Calculated properties

Within HSE12s, Ga4Zn3PtBa2 (P-4m2) is found to have a density of states within about 0.4 eV of the Fermi level of 0.425 states/eV per atom.

A neutral Ru-on-Co antisite (Ru_Co) (next to 7 Si) in Co5Ru3Si8 (R3) (32-atom supercell, elemental reference states) was studied in DFT (PBEsol), where its formation energy equals 0.13 eV.

Within r2SCAN+SOC, the (110) ordered TiTa0.5Nb0.5C2 surface (P4mm) (11.0 Å thick) (remark: doubtful: it includes the strain energy of another functional's geometry) is found to have a surface energy of 1.68 J/m2.

Al2Hf5N3 (R-3m) was studied in DFT (r2SCAN), where its lattice constant a equals 3.175 Å and its lattice constant c equals 50.85 Å.

Nb substituting for Ta (next to 3 Ge, 5 Si, 2 Ta and 2 Ti) in Ta2Ti6Si5Ge3 (Pm) (1 in 4) was studied in hybrid DFT (HSE06) (remark: doubtful: it includes the strain energy of another functional's geometry), where its substitution energy equals -0.26 eV.

Sn substituting for Si (site 1 of 2) in Hf2NiSi3 (Fmmm) (1 in 18) was studied in r2SCAN+SOC, where its density of states within about 0.4 eV of the Fermi level equals 0.250 states/eV per atom.

Within sX-LDA, ordered GaAlTe1.5Se1.5 (P1) (remark: doubtful: it includes the strain energy of another functional's geometry) is found to have an energy of mixing from GaAlTe3 and GaAlSe3 in the Cc structure of 26.66 meV/atom.

Within DFT (r2SCAN), the (110) TiNaCs2Cl6 surface (Fm-3m) (7.3 Å thick) is found to have an electron affinity of 3.75 eV.

ordered Ta0.5Nb0.5N (P-62m) was studied in DFT (r2SCAN), where its density of states within about 0.4 eV of the Fermi level equals 0.069 states/eV per atom.

Within DFT (r2SCAN), the neutral Ta vacancy (Vac_Ta) (site 1 of 5) in VW2Ta5C8 (Cm) (48-atom supercell) is found to have a mean outward shift of the defect site's first shell of neighbours of 0.047 Å and a largest shift of a host atom of 0.318 Å.

Within DFT (r2SCAN), SnFeCu2S4 (I-42m) (remark: not the ground state) is found to have a net magnetic moment of 0.50 μB/atom.

Within hybrid DFT (HSE06), Ga substituting for Si (6-fold site) in BaAu6Si8 (R-3) (1 in 16) is found to have a substitution energy of 0.15 eV.